Computed values

compound, symmetry, theory, ionization energy [eV]
α-Cr₂O₃(011̄2) surface, -, r²SCAN, 5.11
trigonal Zn₁₈Mg₁₈TeSe₁₇S₁₈(112̄0) surface, No. 156, r²SCAN, 6.13